Simulation summary

compound & space group & system & method & remark & Huang Rhys factor (charge 0, from the geometry of charge +1) \\
\hline
cubic Sc₂O₃ & Ia3̄, No. 206 & point defect Hᵢ, spin magnetic moments of 0 and 1 μB in charge states +1 and 0, respectively & HISS & one charge is never the lowest (negative U); one vibration describes it poorly; from an extrapolated curve; such values missed their lab check & 59 \\